Crystal; Symmetry; System; Method; Result
Cu₂SiTe₃; No. 44; -; r2SCAN+rVV10; "equilibrium crystal shape (ECS) elongation 1.05; equilibrium morphology flatness 1.05; fractional area of the dominant set of symmetry-equivalent faces on the Wulff polyhedron 21 %; weighted surface energy γ̄ (Wulff shape) 0.499 J/m2; formation energy at a particle size of 5 nm 0.014 eV per atom; sphericity (Wulff construction) 0.94"
NaSbI₄; No. 13; -; G0W0@r2SCAN (with r2SCAN's spin-orbit coupling added); "calculated min. direct gap (G0W0, incl. SOC) 2.98 eV; calculated energy of the minimum direct gap above Eg in G₀W₀ with SO coupling 0.00 eV"
Si₂Se; No. 63; -; r2SCAN+rVV10; "crystallographic density Dx 3.28 g/cm3; formation energy ΔEcp relative to the most competing phases 53 meV atom⁻¹; cohesion energy 4.31 eV per atom"
C14 NbMn₂; -; -; r2SCAN; calculated Eg 0.00 eV
MoSi2-type Ti2Zn; I4/mmm; -; r2SCAN; mean E_vac for a set of vacancies 1.61 eV
(100)-oriented Hg₃Bi₄Sb₂ surface; No. 2; -; r2SCAN+rVV10; surface energy γ 0.50 J/m2
Cu₃InTe₄; No. 115; -; r2SCAN+rVV10; "crystallographic density Dx 6.26 g/cm3; formation energy ΔEcp relative to the most competing phases 36 meV atom⁻¹; cohesion energy 3.30 eV per atom; total density of states (TDOS) at EF 0.44 per eV per atom"
Ta2S; Pbcm; interstitial N; r2SCAN; "Eb of one added N atom 1.35 eV; ΔV on adding one N atom 4.5 Å³; M_tot(host cell + one N atom) − M_tot(host cell) 0.00 μB"